First-principles data

Task: estimate the r2SCAN meta-GGA result for an In atom occupying an Ag lattice site in Ag2Cu3Al8 (space group No. 65) (substituted fraction x = 1/4).
Answer: substitution energy 1.25 eV

Q: What does HISS give for a neutral interstitial B atom in ScHf6N8 (space group No. 225) (supercell size: 60 atoms) (remark: doubtful)?
A: The density of states within about 0.4 eV of the Fermi level is 0.138 states/eV per atom.

Task: estimate the v2-sregTM result for the (110) ThSb surface (space group No. 221) (10.8 Å thick film).
Answer: calculated band gap 0.00 eV

Task: estimate the DFT (PBEsol) result for Mn2Sn3O8 (space group No. 12).
Answer: volume 12.9 Å³/atom

Q: What does DFT (PBEsol) give for the (10-10) Ca2Pd3Sb surface (space group No. 194) (14.5 Å thick film)?
A: The surface energy is 1.11 J/m2.

Q: What does r2SCAN meta-GGA give for an Au atom occupying a Be lattice site in Be3ZnTe4 (space group No. 215) (substituted fraction x = 1/12)?
A: The lattice constant a is 5.806 Å, the mean distance from the doped site to its 4 nearest neighbours is 2.692 Å and the change in volume per atom is 1.607 %.

Task: estimate the DD-r2SCANH result for Ge substituting for Bi in BiInO3 (space group R3c) (1 in 8).
Answer: calculated gap between filled and empty levels 2.646 eV, net spin moment of the cell 1 μB and largest spin moment on one atom 0.378 μB

Task: estimate the r2SCAN+D3(BJ) result for a sheet of Sb4S3Te3 (space group P2/m) (3 layers).
Answer: ionization energy 4.92 eV

Task: estimate the HSE06 hybrid DFT result for Mg substituting for In (site 2 of 4) in In4Ga3P3Sb4 (space group P1) (1 in 8).
Answer: calculated widest gap near the Fermi level 0.406 eV and calculated gap between filled and empty levels 0.000 eV

Task: estimate the MS-PBEl result for NaHg5S6 (space group No. 1) (distant dopant pair).
Answer: calculated widest gap near the Fermi level 1.388 eV and calculated gap between filled and empty levels 0.000 eV

Q: What does AM05 give for a Si atom occupying an Au lattice site in AuIn2 (space group No. 225) (substituted fraction x = 1/8)?
A: The density of states within about 0.4 eV of the Fermi level is 0.342 states/eV per atom.

Task: estimate the r2SCAN meta-GGA result for the (10-10) Sc4RhPd2Ga surface (space group No. 166) (5.3 Å thick film).
Answer: work function 3.38 eV

Task: estimate the PBEsol+DMFT result for an In atom occupying a Fe lattice site in Ba3CaFe2O9 (space group No. 164) (substituted fraction x = 1/4).
Answer: largest lasting moment of a d shell in the paramagnet 2.910 μB and largest instantaneous moment of a d shell 3.173 μB

Q: What does DFT (PBEsol) give for a Cr atom occupying a Pt lattice site in PtIn2 (space group No. 225) (substituted fraction x = 1/8)?
A: The density of states within about 0.4 eV of the Fermi level is 0.431 states/eV per atom, the spin polarisation near the Fermi level is -1.70 %, the net spin moment of the cell is 3.338 μB and the largest spin moment on one atom is 3.243 μB.

Q: What does optB86b-vdW give for the (100) CoPtNi2 surface (space group No. 139) (9.0 Å thick film) (remark: doubtful: it includes the strain energy of another functional's geometry)?
A: The surface energy is 2.56 J/m2.

Task: estimate the DFT (PBEsol) result for TiVAl2 (space group No. 123).
Answer: volume 14.8 Å³/atom

Q: What does DFT (PBEsol) give for alpha-Cu3V2O8 (space group No. 2) (remark: doubtful: the cells may be in different spin or electronic states, so their differences needn't come from the stated change)?
A: The spin polarisation near the Fermi level is -37.27 %.

Task: estimate the r2SCAN meta-GGA result for the (11-20) Sn2AsTe surface (space group No. 166) (4.2 Å thick film).
Answer: mean distance to the nearest neighbour 2.791 Å, distance between the film's outermost nuclei 2.703 Å and shortest distance between two atoms 2.734 Å

Q: What does HSE06 hybrid DFT give for a neutral P-on-N antisite in Al8NP7 (space group P-4m2) (64-atom cell, from the pure elements) (remark: doubtful: it includes the strain energy of another functional's geometry)?
A: The formation energy is 0.28 eV.

Task: estimate the HSE06 hybrid DFT result for ZrTi2In5 (space group I4/mmm).
Answer: density of states within about 0.2 eV of the Fermi level 0.361 states/eV per atom

Task: estimate the r2SCAN meta-GGA result for an Os atom occupying a Fe lattice site in VFeIrPt (space group No. 47) (substituted fraction x = 1/8) (remark: doubtful).
Answer: substitution energy 0.63 eV

Task: estimate the HSE06 hybrid DFT result for a film, in (001) orientation, of Zr3As2 (≈10-Å-thick layer).
Answer: calculated band gap 0.00 eV

Q: What does SG4 give for Hf3Rh2NiGa2Al (space group Cm)?
A: The density of states within about 0.4 eV of the Fermi level is 0.490 states/eV per atom.

Task: estimate the HSE06 hybrid DFT result for CsHg2InTe4 (space group No. 23).
Answer: calculated widest gap near the Fermi level 2.192 eV and calculated gap between filled and empty levels 2.192 eV